{"formula": "W2Ru3Ir3", "sg": "Amm2", "xc": "r²SCAN", "phonon-limited resistivity at 300 K [μΩ cm]": 11.8}
{"formula": "Pt5AgSi", "sg": "P4/mmm", "xc": "PBEsol", "formation energy [eV per atom]": -0.29}
{"formula": "CdAt2", "sg": "R-3m", "case": "at 1 GPa", "xc": "HSE06+D3", "remark": "without LO-TO splitting", "highest zone-center phonon [cm⁻¹]": 125}
{"formula": "Ni3Pd3In2Sn4", "sg": "Imm2", "xc": "optB88-vdW", "remark": "doubtful: it includes the strain energy of another functional's geometry", "formation energy [eV per atom]": -0.30}